First-principles data

## CdSnTe2(11-20) surface (R3m)
r2SCAN+rVV10 results
surface energy per unit area: 0.37 J m-2

## IrSiS(11-1) surface (P21/c)
r2SCAN+rVV10 results
surface energy per unit area: 1.70 J m-2

## Cd3BeTe4(110) surface (Pmn21)
r2SCAN+rVV10 results
surface energy per unit area: 0.38 J m-2

## ScPt2In2(010) surface (Pmmn)
r2SCAN meta-GGA results
surface energy per unit area: 1.09 J m-2

## LaThB4C2 (R-3m), (11-26) surface
r2SCAN meta-GGA results
surface energy per unit area: 1.54 J m-2

## K2Sn2O3 (I213), (100) surface
r2SCAN meta-GGA results
surface energy per unit area: 0.54 J m-2

## ZnBe4Te5(312) surface (I-4)
r2SCAN meta-GGA results
surface energy per unit area: 0.41 J m-2

## LiSbTe2(10-10) surface (P-3m1)
r2SCAN+rVV10 results
surface energy per unit area: 0.43 J m-2

## Zr4Ge3Si5(100) surface (Amm2)
r2SCAN meta-GGA results
surface energy per unit area: 1.35 J m-2

## Hf2Cu2Ga3 (Cmcm), (021) surface
r2SCAN meta-GGA results
surface energy per unit area: 1.77 J m-2

## α-zirconium(11-21) surface (P63/mmc)
r2SCAN meta-GGA results
surface energy per unit area: 1.84 J m-2
measured: Zr (α (hcp), P63/mmc): mean surface energy 1.9 J/m²

## K2LiTi4Si8O24(001) surface (P-1)
r2SCAN meta-GGA results
surface energy per unit area: 0.22 J m-2

## Zn12As7Te2(40-1) surface (C2/m)
DFT (PBEsol) results
surface energy per unit area: 0.42 J m-2

## CaZrN2(10-14) surface (R-3m)
r2SCAN meta-GGA results
surface energy per unit area: 1.06 J m-2

## InN (indium nitride) (Pnnm), (211) slab
r2SCAN meta-GGA results
surface energy per unit area: 1.57 J m-2

## Y6Hf12Ga4N9 (C2/m), (101) surface
r2SCAN meta-GGA results
surface energy per unit area: 1.99 J m-2

## HfSi (Cmcm), (001) surface
DFT (PBEsol) results
surface energy per unit area: 2.09 J m-2

## Ca3Pt4Ge13 (Pm-3n), (100) surface
r2SCAN meta-GGA results
remark: perhaps lowered by a distortion
surface energy per unit area: 0.65 J m-2

## Ba16CuHf3O24(011) surface (P-1)
r2SCAN meta-GGA results
surface energy per unit area: 0.76 J m-2

## SmNb4S8(0001) surface (P63/mmc)
r2SCAN meta-GGA results
surface energy per unit area: 0.76 J m-2

## In2SnTe(102) surface (I-42d)
r2SCAN meta-GGA results
surface energy per unit area: 0.42 J m-2

## BaLa3GeN2(021) surface (Cmcm)
r2SCAN meta-GGA results
surface energy per unit area: 0.66 J m-2

## Ca2Sc2O5 (R-3m), (01-12) surface
r2SCAN+rVV10 results
surface energy per unit area: 1.88 J m-2

## Os2AsP3 (Pm), (010) surface
r2SCAN+rVV10 results
surface energy per unit area: 2.24 J m-2

## Co3ZnB2(11-21) surface (P6/mmm), without spin polarization
r2SCAN meta-GGA results
surface energy per unit area: 2.30 J m-2

## Ba5Bi3(0001) surface (P63/mcm)
r2SCAN+rVV10 results
surface energy per unit area: 0.50 J m-2

## Pb2Gd2O7 (Fd-3m), (110) surface
r2SCAN meta-GGA results
surface energy per unit area: 1.30 J m-2

## CaGeO3 perovskite (Pnma), (100) surface
r2SCAN meta-GGA results
surface energy per unit area: 1.33 J m-2

## Ca24Mg7PtO32(111) surface (Fmmm)
r2SCAN meta-GGA results
surface energy per unit area: 0.95 J m-2

## Li3In3SiTe4Se4 (Pc), (110) surface
r2SCAN+rVV10 results
surface energy per unit area: 0.41 J m-2

## SrAgGa6(100) surface (P4/mmm)
r2SCAN meta-GGA results
surface energy per unit area: 0.76 J m-2

## CoNiB2(101) surface (P21/m), without spin polarization
r2SCAN meta-GGA results
surface energy per unit area: 2.36 J m-2